Calculated properties

According to r²SCAN+rVV10, an isolated slab with 2 metal-atom layers built from bulk ferroelectric Pca21 ZrO2 in the (100) orientation (polarization along c, fluorine substituted for oxygen 2:1 on both surfaces, 2 O replaced per surface per 26 Å² cell) (remark: not checked against measurements; the k-mesh can miss a band edge) has a bulk-referenced electron affinity (average of the two surfaces) of 5.24 eV. According to r²SCAN+rVV10, a free-standing (011) slab of monoclinic (P21/c) HfO2 with 8 cation layers (each surface carrying 1 added H2O per 37 Å²) (remark: not checked against measurements; sensitive to the arrangement of H; the k-mesh can miss a band edge) has a bulk-referenced electron affinity (average of the two surfaces) of 1.66 eV.